formula  system  functional  remark  result
substitutional Si at the Ti site 4.2 Å below the Al-terminated γ-TiAl(110) surface  indices in the basis of the four-atom cell's lattice vectors  RPBE on rescaled rev-vdW-DF2 geometries  the same calculation in rev-vdW-DF2 missed its lab check on pure metals  E_f(Si_Ti) with respect to solid Si and Ti 0.04 eV
single B-for-Al substitution in the surface plane of NiAl(110) with mixed Al/Ni termination  -  rev-vdW-DF2  this method missed its lab check on pure metals  ΔE_sub (B from BH3(g) − 3/2 H2(g), Al to Al(s)) 1.08 eV; seg. energy (ref. like site at depth 4.2 Å, negative favors this site) 0.05 eV